First-principles data

According to rev-vdW-DF2, H2_ad → 2 H_ad on Mo(110) with a preadsorbed O layer of 10.7 atoms nm⁻² (surface cell area 1.12 nm²) (remark: this method missed its lab check on clean surfaces' barriers; the layer rearranges into a lower form than its reference; the layer has a lower arrangement that the search missed) has a reverse activation barrier from the separately adsorbed products of 0.88 eV.
At the RPBE//rev-vdW-DF2 level, Cl–H bond scission in HCl* to give Cl* and H* on Si-terminated tetragonal MoSi2(112) in the presence of 9.7 preadsorbed F per nm² (surface cell area 1.24 nm²) (remark: the surface itself rearranges; the layer rearranges into a higher form than its reference, and a lower one may exist; may include a further rebuilding of the surface) shows a reverse activation barrier from the separately adsorbed products of 1.20 eV.
At the RPBE//rev-vdW-DF2 level, the surface reaction N2H4(ads) + O(ads) → NH2NH(ads) + OH(ads) on Ru(0001) bearing 5.9 preadsorbed O per nm² (surface cell area 1.02 nm²) shows a reverse activation barrier from the separately adsorbed products of 0.41 eV and an energy of the transition state less that on the clean surface, both relative to the gas of 0.43 eV.
At the optB88-vdW//rev-vdW-DF2 level, the reaction H2* → 2 H* on Al-terminated RuAl(100) precovered with 7.4 Al per nm² (surface cell area 1.07 nm²) (remark: the same calculation in rev-vdW-DF2 missed its lab check on clean surfaces' barriers) shows a reverse activation barrier from the separately adsorbed products of 0.70 eV, an energy of the transition state relative to the gas-phase reactant of 0.68 eV and an energy of the transition state less that on the clean surface, both relative to the gas of -0.18 eV.